compound & space group & case & functional & remark & result \\
\hline
AuInNi$_2$ & P4/mmm & - & r2SCAN meta-GGA & - & density 12.41 g/cm³; mean distance to the nearest neighbour 2.687 Å; lattice constant a 4.003 Å; lattice constant c 3.584 Å; mean distance from the In site to its 12 nearest neighbours 2.735 Å \\
In$_2$O$_4$Sr & Pnma & biaxial ε$_∥$ = -3%, (010) plane & r2SCAN meta-GGA & without LO-TO splitting & highest zone-center phonon frequency 635 cm-1 \\